Computed values

| crystal | space group | case | method | strain-induced change in total energy [meV/atom] | avg. in-plane stress (+ = tension) [GPa] |
|---|---|---|---|---|---|
| GaAlPAs | P3m1, #156 | -1.5% biaxial strain in the (0001) plane | GFN1-xTB (tight binding) | 4.687 | -2.330 |